Simulation summary

Formula, Case, Theory, Remark, Result
a shorted capacitor of polar (Pca21) HfO2 (001) between Mo(110) electrodes, "8 cation planes thick, bcc Mo strained to fit the film, abrupt single-domain model, polarization counted from cubic fluorite, with 1/2 O removed and 1/2 N added for each outermost cation at its top interface, polarized away from the top interface", r2SCAN+rVV10, not checked against measurements; includes any change in the interface's reconstruction, "energy change from the stoichiometric interface (relative to O2 and N2 at 0 K, uncorrected) 2.15 eV per O replaced"
a shorted capacitor of polar (Pca21) Hf0.5Zr0.5O2 (001) between O-ended RuO2(100) electrodes, "8 cation planes thick, ordered alloy, rutile RuO2 strained to fit the film, abrupt single-domain model, polarization counted from cubic fluorite, with 1/2 O removed and 1/2 F added for each outermost cation at its top interface, polarized toward the top interface", spin-polarized r2SCAN+rVV10 on geometries relaxed without spin, not checked against measurements; an electrode reconstructed; an energy is sensitive to spin; the reference film became distorted at an interface; includes any change in the interface's reconstruction, "energy change from the stoichiometric interface (relative to O2 and F2 at 0 K, uncorrected) -1.26 eV per O replaced"
ferroelectric orthorhombic (Pca2_1) Hf₀.₅Zr₀.₅O₂(001) sandwiched between short-circuited Si-terminated CoSi₂(001) electrodes, "8 cation planes thick, ordered alloy, fluorite-type CoSi2 strained to fit the film, abrupt single-domain model, polarization counted from cubic fluorite, with 1/2 O removed and 1/2 N added for each outermost cation at its top interface, polarized away from the top interface", PBEsol with a finer k-mesh on r2SCAN+rVV10 geometries, not checked against measurements; the electrode is strained by up to 5.1%; includes any change in the interface's reconstruction, "energy change from the stoichiometric interface (relative to O2 and N2 at 0 K, uncorrected) 2.96 eV per O replaced"